DFT results

According to r²SCAN, RbLiO2 [Cmme] has a volume per atom of 14 Å³ per atom.

According to r²SCAN, Fe8GaGe2 [#71] has a volume per atom of 13 Å³ per atom.

According to r2SCAN+rVV10, SnNbSe4 [#10] has a volume per atom of 24 Å³ per atom.

According to r2SCAN+rVV10, ScCrTaO7 [#1] has a volume per atom of 13 Å³ per atom.

At the r²SCAN level, Mg2ZrAu [#40] shows a volume per atom of 20 Å³ per atom.

At the r²SCAN level, Si2B2O7 [C2] (no spin) shows a volume per atom of 8 Å³ per atom.

At the r2SCAN+rVV10 level, Ru3S5F2 [#7] shows a volume per atom of 15 Å³ per atom.

According to HSE, TiSi7C8 [#156] has a volume per atom of 11 Å³ per atom.